r2SCAN gives B on Si's site next to F on O's site in alpha-quartz SiO2 (P3221) (charge 0) a Bader charge on a single O atom at 1.8 Å from the defect centre of -1.61 e, an average net Bader charge of 2 oxygen atoms at a distance of 1.9 Å from the defect centre of -1.60 e, a Bader charge on a single Si atom at 2.6 Å from the defect centre of 3.24 e, a Bader charge on a single Si atom at 3.0 Å from the defect centre of 3.24 e, a Bader charge on a single O atom at 3.1 Å from the defect centre of -1.61 e and a Bader charge on a single O atom at 3.2 Å from the defect centre of -1.61 e.

r2SCAN predicts that the (v_{O}–La_{Hf}) defect complex in monoclinic HfO₂ (charge +1, on the O site with 3 Hf at 2.04 to 2.14 Å, atom: O with 4 Hf at 2.10 to 2.42 Å, 2.1 Å from the defect) has a ground-state Bader charge of O of -1.38 e and a change in O Bader charge relative to the perfect crystal of -0.03 e.